Computed values

MACE-MPA-0 (machine-learned potential) run on Ba10MgCd in I4/mmm finished: bulk modulus = 12 GPa
PET-OMat-S (machine-learned potential) run on tetragonal AuMnNbTi in P4mm, No. 99 finished: bulk modulus = 135 GPa
PET-MAD-S 1.6 (machine-learned potential) run on monoclinic As4Ba3In2 in C2/m, No. 12 finished: bulk modulus = 35 GPa
r2SCAN run on monoclinic CdMgSe2 in Cm, No. 8 finished: bulk modulus = 51 GPa
PBEsol run on Ag2ScGaSSe3 in P1 finished: bulk modulus = 56 GPa
Stillinger-Weber (force field) run on rhombohedral Cd2Hg2Se5Zn in R3m, No. 160 finished: bulk modulus = 55 GPa
PBEsol run on rhombohedral Ca3GeS8Sr3 in R-3m, No. 166 finished: bulk modulus = 52 GPa
PBEsol run on monoclinic LaNaSe4Sr2 in P2/m, No. 10 finished: bulk modulus = 45 GPa
PET-OMat-S (machine-learned potential) run on tetragonal AlAsGa2P2 in I-4m2, No. 119 finished: bulk modulus = 72 GPa
MACE-MPA-0 (machine-learned potential) run on Sr2PdPtP2 in Pc finished: bulk modulus = 78 GPa
PBEsol run on orthorhombic AgCuHfNi in Pmmm, No. 47 finished: bulk modulus = 150 GPa
PBEsol run on monoclinic AlCu2GaSe2Te2 in C2, No. 5 finished: bulk modulus = 63 GPa
PET-MAD-S 1.6 (machine-learned potential) run on monoclinic Al2Na2SSe2Te in C2, No. 5 finished: bulk modulus = 30 GPa
HSE06 run on orthorhombic Mo2P4TaTi in Pmm2, No. 25 finished: bulk modulus = 213 GPa
PBEsol run on trigonal BiHMgRa in P3m1, No. 156 finished: bulk modulus = 32 GPa
PET-OMat-S (machine-learned potential) run on Au2Zn in Cmc21 finished: bulk modulus = 107 GPa
PET-OMAD-S (machine-learned potential) run on monoclinic Si2Sn in C2/m, No. 12 finished: bulk modulus = 66 GPa
PBEsol run on cubic PtTi2W in Fm-3m, No. 225 finished: bulk modulus = 218 GPa
PBEsol run on cubic F6KTlZn2 in Fm-3m, No. 225 finished: bulk modulus = 83 GPa
PET-OMat-S (machine-learned potential) run on cubic AuHf2Pd in Fm-3m, No. 225 finished: bulk modulus = 146 GPa
PET-MAD-S 1.6 (machine-learned potential) run on monoclinic F8KRbSb2 in C2, No. 5 finished: bulk modulus = 21 GPa
PBEsol run on iridarsenite (As2Ir) finished: bulk modulus = 171 GPa
PET-OMAD-S (machine-learned potential) run on M'-LuTaO4 in P2/c (remark: doubtful: this method may have relaxed the cell to another structure than the given one) finished: bulk modulus = 123 GPa
PET-OMat-S (machine-learned potential) run on cubic AlCdIrRh in F-43m, No. 216 finished: bulk modulus = 181 GPa